DFT results

[dielectric-dependent r2SCAN hybrid on r2SCAN geometries] Si in Fd3̄m, #227, 90° Shockley partials, Burgers vector 1/6⟨112⟩, line along ⟨110⟩, glide plane (111), core structure: glide set, with the double-period reconstruction, dipole array with cores 19 Å apart (remark: the same calculation in HSE06 missed its lab check): highest occupied level relative to the bulk VBM (bulk band gap 1.14 eV) = 0.08 eV, E_LUMO − E_VBM(bulk) (bulk E_g = 1.14 eV) = 0.96 eV
[optB88-vdW//rev-vdW-DF2] C(CHCH)CHCHCHCH ring adsorbed on Co(0001) (remark: the same calculation in rev-vdW-DF2 missed its lab check): formation energy relative to CH₄(g) and H₂(g) = 6.57 eV